crystal & symmetry & functional & density of states within about 0.2 eV of the Fermi level [states/eV per atom] \\
\hline
Ru$_{4}$Cu & I4/m, No. 87 & MVS & 1.278 \\